Within r2SCAN meta-GGA, the (100) surface of YNiSn3 (Cmmm) (no spin) is found to have a surface energy γ of 0.82 J/m². Within r²SCAN+rVV10, the (21-30) H2SiCO surface (P-62m, hexagonal) is found to have a surface energy γ of 0.12 J/m².